Computed values

Task: estimate the r²SCAN result for the Mo_Cu–Ti_Cu defect pair in Cu (Fm-3m, No. 225) (108-atom host supercell).
Answer: Mo–Ti distance in the lowest-energy configuration found 2.49 Å